Simulation summary

formula  space group  system  functional  density of states N(E) averaged over approximately EF ± 0.2 eV [states/eV per atom]
Si2CGe  Pmn21  (100) surface, 5.0 Å film  DFT-PBEsol  0.448
(001) Ir₂Pd₃ surface  Immm, No. 71  13.6 Å thin film  vdW-DF-cx  1.474